Simulation summary

| formula | space group | functional | remark | result |
|---|---|---|---|---|
| BaPtF | R3̄m | r²SCAN | - | effective mass of electrons 0.35 m_0 |
| RbK₂TlI₄ | P2/m | SevenNet-l3i5 (machine-learned potential) | without LO-TO splitting | highest optical phonon frequency at Γ 102 cm-1 |